Simulation summary

| crystal | symmetry | method | ΔE_f [eV per atom] |
|---|---|---|---|
| KLi6WO6 | R-3m | r²SCAN+U | -2.2 |
| NiAuIn₂ | Imm2 | r2SCAN | -0.2 |